DFT results

Calculations on zinc-blende ZnTe with HSE06 (partly with r2SCAN force constants) + Boltzmann transport (3- and 4-phonon scattering) (remark: well above measurements, though those samples conduct poorly) yield a lattice thermal conductivity at 300 K (isotopically pure) of 18.7 W/(m K).